Computed values

- CuBSe<sub>2</sub> (021) [C2/m, no. 12], B-terminated, with Se beneath: DFT (r2SCAN) tensile surface stress averaged over directions 0.9 N/m
- Sc<sub>2</sub>Pt (100) [Pnma, no. 62], Sc-terminated, with Sc and Pt beneath: DFT (r2SCAN) tensile surface stress averaged over directions 2.3 N/m
- La4Pt2Bi [Cmcm], (010) surface, ending in half a plane of La over La: DFT (r2SCAN) tensile surface stress averaged over directions -0.1 N/m
- CaAu (010) [Cmcm, no. 63], Ca-terminated, with Au beneath: DFT (r2SCAN) tensile surface stress averaged over directions 0.6 N/m
- ZrNb<sub>2</sub>C<sub>2</sub> (103) [Immm, no. 71], Nb-terminated, with ZrC<sub>2</sub> beneath: DFT (r2SCAN) tensile surface stress averaged over directions 2.9 N/m
- Fe2Si [P-3m1], (0001) surface, ending in half a plane of Fe over Si: DFT (r2SCAN) tensile surface stress averaged over directions 0.2 N/m
- Sn<sub>4</sub>As<sub>3</sub> (10-11) [R-3m, no. 166], As-terminated, with Sn, Sn, As and Sn beneath: r2SCAN+rVV10 tensile surface stress averaged over directions 0.5 N/m
- HfTaC<sub>2</sub> (100) [P4/mmm, no. 123], terminated by half a plane of TaC, with HfC beneath: DFT (r2SCAN) tensile surface stress averaged over directions 0.6 N/m
- Y<sub>6</sub>FeSb<sub>2</sub> (10-10) [P-62m, no. 189], Y-terminated, with Sb and Y beneath: r2SCAN+rVV10 tensile surface stress averaged over directions 0.1 N/m
- cesium europium bromide (CsEuBr<sub>3</sub>) [Pnma, no. 62], (100) surface, terminated by 2 Br, with Cs beneath: r2SCAN+rVV10 tensile surface stress averaged over directions 0.1 N/m
- Gd<sub>5</sub>Ru<sub>2</sub> (001) [C2/c, no. 15], GdRu-terminated, with Gd beneath: DFT (r2SCAN) tensile surface stress averaged over directions 0.9 N/m
- BiSc3S6 [P21/m], (001) surface, ending in Sc over S: DFT (r2SCAN) tensile surface stress averaged over directions -0.6 N/m
- wurtzite-stannite Cu2ZnGeS4 [Pmn21], (110) surface, ending in ZnS over CuS: DFT (r2SCAN) tensile surface stress averaged over directions -0.2 N/m
- Ba2ZnSb2 [Ibam], (130) surface, ending in Ba over Sb and BaSb: r2SCAN+rVV10 tensile surface stress averaged over directions 0.3 N/m
- Nb<sub>2</sub>Ir<sub>2</sub>InSb (110) [I-42d, no. 122], Nb<sub>2</sub>Ir<sub>2</sub>InSb-terminated, with Nb<sub>2</sub>Ir<sub>2</sub>InSb beneath: DFT (r2SCAN) tensile surface stress averaged over directions 2.0 N/m